FeNb<sub>2</sub> [Cmmm, orthorhombic] | r²SCAN | volumetric mass density: 8.37 g cm⁻³ | ΔE vs. competing phases: 42 meV atom⁻¹ | cohesive energy of the solid: 5.82 eV atom⁻¹ | N(E<sub>F</sub>): 1.03 per eV per atom
KCo2N2 [I4/mcm] | r²SCAN | largest site-resolved magnetic moment: 1.06 μ_B | saturation magnetic polarisation J<sub>s</sub>: 0.00 T | modulus of the electron spin polarization P(E<sub>F</sub>): 0.00 %
TaScO<sub>3</sub>S [P-1, triclinic] | r2SCAN+rVV10 | ΔE vs. competing phases: 58 meV atom⁻¹ | cohesive energy of the solid: 7.01 eV atom⁻¹
HgCuPo<sub>2</sub> [R-3m, rhombohedral] | r2SCAN+rVV10 | cell volume per atom: 25.9 Å3/atom
Na<sub>21</sub>CaZr<sub>12</sub>O<sub>37</sub>N [Cm, monoclinic] | HSE06 | calculated energy gap: 4.09 eV
TaO2F [P3121] | r²SCAN | volumetric mass density: 6.44 g cm⁻³ | ΔE vs. competing phases: -41 meV atom⁻¹ | cohesive energy of the solid: 6.91 eV atom⁻¹
TiFe<sub>3</sub>O<sub>6</sub> [C2/m, monoclinic] | r2SCAN+U | formation energy from the elements: -1.98 eV atom⁻¹
BaSr2Tc3O9 [I4/mmm], transition: Néel | HSE06 fit to orders | molecular-field Néel point (HSE06 fit to ordered spin states): 1356 K | θ<sub>CW</sub> (HSE06, fit to magnetic configurations): -1827 K | spin-wave bandwidth (HSE06, total-energy mapping): 254 meV | magnon velocity from HSE06 energy mapping: 83.6 km/s
Au<sub>4</sub>LaCs [P4/nbm, tetragonal] | r²SCAN | volumetric mass density: 10.31 g cm⁻³ | cohesive energy of the solid: 3.46 eV atom⁻¹ | N(E<sub>F</sub>): 0.572 per eV per atom
AlInSe<sub>2</sub>S [Cc, monoclinic] | r2SCAN+rVV10 | cell volume per atom: 25.8 Å3/atom
AgLa<sub>2</sub>O<sub>4</sub> [P2<sub>1</sub>/c, monoclinic] | r²SCAN | cell volume per atom: 15.5 Å3/atom
Sc<sub>2</sub>Zn<sub>3</sub>N<sub>4</sub> [P6<sub>3</sub>/mmc, hexagonal] | r²SCAN | formation energy from the elements: -0.98 eV atom⁻¹
Nb<sub>2</sub>Zn<sub>2</sub>Se<sub>5</sub> [C2/m, monoclinic] | r2SCAN+rVV10 | formation energy from the elements: -0.75 eV atom⁻¹
MnCuAsO<sub>4</sub> [Cmcm, orthorhombic] | r2SCAN+U | net magnetic moment μ: 0.00 μB per atom
Au<sub>2</sub>VN [Pm, monoclinic] | r²SCAN | cell volume per atom: 13.1 Å3/atom
ScVO3 [R-3] | r²SCAN | cell volume per atom: 10.9 Å3/atom
Bi<sub>2</sub>Cu<sub>4</sub>O [Amm2, orthorhombic] | r2SCAN+rVV10 | cell volume per atom: 16.6 Å3/atom
Y2ZrGeTe6 [Cm] | r2SCAN+rVV10 | cell volume per atom: 32.6 Å3/atom
MgTa [Pm-3m] | r²SCAN | formation energy from the elements: 0.68 eV atom⁻¹
Pt<sub>4</sub>PdMn<sub>5</sub> [C2/m, monoclinic], (1 1 0)-oriented surface | r²SCAN | surface formation energy: 2.08 J m-2
TlRb<sub>3</sub>At<sub>4</sub> [R-3m, rhombohedral] | HSE06 | calculated energy gap: 3.27 eV
HfRu<sub>2</sub>Ge [Fm-3m, cubic] | G₀W₀@HSE06 with spin-orbit coupling | signed inversion gap at the G0W0 level (negative when bands are inverted): 0.46 eV | G₀W₀ margin of the topological class: 0.46 eV
Mn4PdPt3 [I4/mmm], (112) surface | r²SCAN | surface formation energy: 2.01 J m-2
Cu<sub>2</sub>O(SO<sub>4</sub>) (copper oxysulfate) [Fddd, orthorhombic] | r2SCAN+U | ΔE vs. competing phases: 41 meV atom⁻¹